Calculated properties

| Crystal | Space group | Case | Method | Remark | Result |
|---|---|---|---|---|---|
| Mg5RhIn2 | Amm2 | - | AM05 | - | ΔHf -0.17 eV/atom |
| Mg1 Ni1 O4 Zn2 | Cmmm | - | MACE-MPA-0 (machine-learned potential) | - | cell volume per atom 9.9 Å3/atom |
| ScAgTe2 | P-421m | (001) surface, 4.6 Å film | DFT-HSE06 | - | CBM depth below vacuum 3.77 eV |
| Br10 Co1 Y6(010) surface | P-1 | 8.0 Å thick film | r²SCAN+rVV10 | doubtful: it includes the strain energy of another functional's geometry | surface energy σ 0.18 J m⁻² |
| Au1 Nb1 Ru1 | Cmcm | neutral Au monovacancy (VAu), pure-element reservoirs, 36-atom supercell | DFT-PBEsol | - | formation energy E_f 1.14 eV |
| H6 Mg2 Sr1(10-11) surface | P-31m | 10.0 Å thick film | DFT-HSE06 | - | computed direct gap Eg,dir 4.141 eV |
| spinel MnFe2O4 | Fd-3m | Ru substituting for Fe, 1 in 8 | SCAN+rVV10 | doubtful | electronic density of states near the Fermi level (within about 0.4 eV) 0.400 states/eV per atom; spin polarisation near the Fermi level -37.26 %; net spin magnetic moment per cell 51.62 Bohr magnetons; largest on-site spin moment 4.465 Bohr magnetons |
| Br3 Cs1 K2 | Immm | neutral Br monovacancy (VBr) (site 2 of 2), 30 atoms per supercell | revPBE0 | - | computed largest energy gap near the Fermi level 4.339 eV; computed E_gap (HOMO-LUMO) 1.330 eV; net spin magnetic moment per cell 1 Bohr magnetons; largest on-site spin moment 0.010 Bohr magnetons |
| C3 Nb3 Ti1 | R3m | - | TM | doubtful: it includes the strain energy of another functional's geometry | ΔHf -0.68 eV/atom |
| Fe1 Nb1 Ta2 Zr2 | C2/m | - | WC | doubtful: it includes the strain energy of another functional's geometry | mixing enthalpy with respect to R-3m Zr2Nb3Fe and R-3m Zr2Ta3Fe 0.086 meV/atom |
| ordered W0.5Mo0.5S0.5Se1.5 | - | In-for-W substitution (InW) in a sheet, 1 out of 6 | r²SCAN+rVV10 | doubtful | net spin magnetic moment per cell 3 Bohr magnetons |
| C3 Ga2 Hf8 N3 | P-3m1 | neutral interstitial C (C_i), pure-element reservoirs, 48-atom supercell | DFT-r2SCAN | - | formation energy E_f 2.05 eV |
| V2ZnN | P63/mmc | (10-10) surface, 12.4 Å film | BEEF-vdW | - | work function Φ 4.26 eV |
| Au1 Ti2 | I4/mmm | - | vdW-DF-cx | - | ΔHf -0.37 eV/atom |
| NbI5 (niobium(V) iodide) | P2_1/c | Se-for-I substitution (SeI) (site 2 of 5), 1 out of 20 | SevenNet-0+D3(BJ) (machine-learned potential) | - | substitutional energy 0.73 eV |
| Li1 Lu1 S1 Te1(11-20) surface | P3m1 | 10.2 Å thick film | AM05 | - | ionisation energy 4.76 eV |
| MgSnF6 (magnesium hexafluorostannate) | R-3 | Sb-for-Sn substitution (SbSn), 1 out of 4 | DFT-r2SCAN | - | net spin magnetic moment per cell 1 Bohr magnetons |
| ordered Sn0.8Ge0.2S0.9Se0.1 | P1 | neutral Sn on the Ge site (SnGe) (next to 5 S and 1 Se), 40 atoms per supercell | HSE12 | doubtful: the k-points may have missed a band edge, or a crossing of bands | computed E_gap (HOMO-LUMO) 0.198 eV |
| Rb2Cu2TiS4 | P42/mcm | Zn substituting for Cu, 1 in 8 | r²SCAN+rVV10 | - | substitutional energy 0.77 eV |
| Hf1 N6 Ti4 Zr1 | P3m1 | C-for-N substitution (CN) (site 2 of 6), 1 out of 24 | DFT-PBEsol | - | electronic density of states near the Fermi level (within about 0.4 eV) 0.379 states/eV per atom |
| Ag3 Co1 Cu2(11-20) surface | P3m1 | 5.4 Å thick film | BEEF-vdW | - | computed energy band gap 0.00 eV |
| Al1 Ga2 N2 P1 | P3m1 | neutral Ga monovacancy (VGa) (next to 1 N), pure-element reservoirs, 24-atom supercell | DFT-r2SCAN | - | formation energy E_f 1.31 eV |
| SrSnO3 | Cmcm | (110) surface, 12.2 Å film | AM05 | - | CBM depth below vacuum 2.49 eV |
| ordered Cd0.25Hg0.25Zn0.5Te(010) surface | Cm | 4.4 Å thick film | DFT-r2SCAN | - | ionisation energy 5.73 eV |